Calculated properties

When W on Cu sites at the (211) twin boundary in θ-CuAl2 (one solute atom per 0.74 nm²) is calculated with RPBE (remark: not checked against measurements), the min E_seg vs. substitutional solute in bulk CuAl2 (E_seg < 0: segregation favored) is -0.58 eV.
We ran r2SCAN meta-GGA on P substituting for Cu at the coincidence interface of Al-terminated θ-CuAl2(001) with N-terminated WC-type TaN(0001) (substituting on the most open Cu site, one solute atom per 1.08 nm², matched at 3:15 surface cells, rotated by 15°, TaN strained by 0.1% and -3.7%) (remark: not checked against measurements; an idealized interface, with no sites tried inside the TaN; the solute relaxes over 1 Å off that site) and found that its segregation energy relative to a substitutional site in bulk CuAl2 (negative = favorable segregation) is -0.86 eV.